Calculated properties

crystal  symmetry  theory  energy of mixing from Pb2SnSeTe2 and Pb2SnSTe2 in the P3m1 structure [meV/atom]
Pb4Sn2SeSTe4  Cm  SG4  0.833